Calculated properties

crystal  symmetry  case  experiment  theory  remark  theoretical minimum vertical band gap [eV]
Pb2AsTaO6  Amm2, #38  using the Pb2SbTaO6 cell parameters  -  DFT-PBEsol  -  1.524
Li4SrSe2I2  P4/mmm  +3% shear strain between [001] and [100]  -  GW (G0W0@PBE)  -  3.848
indium nitride  -  -  band gap = 0.7 eV (approximate)  DFT-r2SCAN  doubtful: the gap is so narrow that the bands may be crossed or inverted  0.074
Al4SbAs3  P-43m  +1.5% uniaxial strain along [001]  -  PBEsol+D3(BJ)  -  0.576
InAl3P4  R3m  +1.5% biaxial strain in the (10-10) plane, other dimensions held  -  mBJ  -  2.392
orthorhombic potassium niobate  -  biaxially strained by +1% in the (100) plane  -  HSE06@PBE  -  4.835
LiCaBi  F-43m, #216  -  -  GW (G0W0@PBE)  -  2.407
calcium carbonate  Pnma, #62  -  -  DFT-PBEsol  -  4.709
NaSH  P4/nmm  -  -  TPSS  -  3.606
WMoO6  Pmm2, #25  biaxially strained by +2% in the (010) plane  -  HSE06@PBE  -  2.330
R-niobium pentoxide  C2/m, #12  -  Nb2O5 (orthorhombic, Pbam): band gap = 3.5 eV  PBE+D3(BJ)  -  3.042
InGaAl2As3Sb  P2_1, #4  at p = 3 GPa  -  DFT-HSE06  -  1.566
Sc4InAl3N8  C2/m, #12  -  -  DFT-HSE06  -  2.604
Ga3PAs2  P3m1, #156  -  -  PBE+D4  -  0.670
KLiH2S2  P-4m2, #115  at p = 8 GPa  -  HSE06@PBE  -  3.764
Ge5Si7  Cm  -0.5% biaxial strain in the (001) plane  -  HSE06@PBE  -  1.267